Simulation summary

Calculations on Co₇Pt (Fm-3m) with DFT-r2SCAN yield a formation energy of -0.01 eV/atom. With DFT-r2SCAN, we obtain for Sc2Ti2O5Se2 (I4/mmm) a formation energy of -2.95 eV/atom. With DFT-r2SCAN, we obtain for Mg4Rh2SnGe (P-6m2) a formation energy of -0.47 eV/atom. With r²SCAN+U+rVV10, we obtain for K₃FeCl₅ (I422) a formation energy of -1.89 eV/atom. Calculations on C₁₁H₈Cl₂N₂OZn (C2/c) with r²SCAN+rVV10 yield a formation energy of -0.23 eV/atom. With DFT-r2SCAN, we obtain for KNb₃O₈ (potassium triniobate) (Pmmn) a formation energy of -2.85 eV/atom. With DFT-r2SCAN, we obtain for SrAu₃Sn₂ (C2/m) a formation energy of -0.47 eV/atom. With r²SCAN+U, we obtain for Rb₂Np₃IrO₁₂ (P1) a formation energy of -2.46 eV/atom. With DFT-r2SCAN, we obtain for V₅Ga₂Si (I4/mcm) a formation energy of -0.34 eV/atom. With r²SCAN+rVV10, we obtain for Cs5I4Cl (Immm) a formation energy of -1.86 eV/atom. With DFT-r2SCAN, we obtain for Sc5Au2Sb (I4/mcm) a formation energy of -0.80 eV/atom. Calculations on MgAl₂O₄ (magnesium aluminate) (R3m) with DFT-r2SCAN yield a formation energy of -3.23 eV/atom. Experimentally, MgAl2O4 (spinel, Fd-3m) has a formation enthalpy of -2300.3 kJ/mol (298 K, assessed for consistency with phase equilibria). Calculations on Mg3In3Ga2 (C2/m) with DFT-r2SCAN yield a formation energy of -0.06 eV/atom. Calculations on ScHf₂Ir₃ (P4/mmm) with DFT-r2SCAN yield a formation energy of -1.02 eV/atom. Calculations on YHf₂NiCu₂Al₃ (Amm2) with DFT-r2SCAN yield a formation energy of -0.51 eV/atom. Calculations on CrFePd₄ (P4/mmm) with DFT-r2SCAN yield a formation energy of -0.16 eV/atom. With DFT-r2SCAN, we obtain for Ba₈PtSi₂O₁₄ (C2/m) a formation energy of -2.88 eV/atom. Calculations on LaAg₃F₆ (P2₁/c) with DFT-r2SCAN yield a formation energy of -2.40 eV/atom. Calculations on Ni₃BrCl₇ (Cm) with r²SCAN+U+rVV10 yield a formation energy of -0.68 eV/atom. With DFT-r2SCAN, we obtain for Ni2RhP (Cmcm) a formation energy of -0.49 eV/atom. Calculations on ScTiCu₄Ga₂ (P4/mmm) with DFT-r2SCAN yield a formation energy of -0.34 eV/atom. Calculations on BaRh₄Ge₆ (I-42m) with DFT-r2SCAN yield a formation energy of -0.50 eV/atom. With DFT-r2SCAN, we obtain for SrAg6Si2 (P4/mmm) a formation energy of -0.15 eV/atom. With r²SCAN+rVV10, we obtain for SrCuVTe₃ (P2₁/m) a formation energy of -0.88 eV/atom. Calculations on La₂RuAu (Amm2) with DFT-r2SCAN yield a formation energy of -0.58 eV/atom. With r²SCAN+U, we obtain for Li₃PuO₄ (I4/mmm) a formation energy of -2.60 eV/atom. With DFT-r2SCAN, we obtain for Na₃MnSb₂Se₆ (C2/m) a formation energy of -0.81 eV/atom. With r²SCAN+rVV10, we obtain for C₁₁H₉Cl₂N₃O₄ (P-1) a formation energy of -0.29 eV/atom. With DFT-r2SCAN, we obtain for YPdSi (Imm2) a formation energy of -1.05 eV/atom. With r²SCAN+rVV10, we obtain for Cs₂NaSe₂ (C2/m) a formation energy of -1.21 eV/atom. With DFT-r2SCAN, we obtain for LaPdCu₂ (Cmcm) a formation energy of -0.39 eV/atom. Calculations on TiFePd₁₄ (P4/mmm) with DFT-r2SCAN yield a formation energy of -0.23 eV/atom.